Simulation summary

## Ba5 Ge2 Hf5 S19 (P21, #4)
DFT (r2SCAN) results
high-frequency relative permittivity: 7.41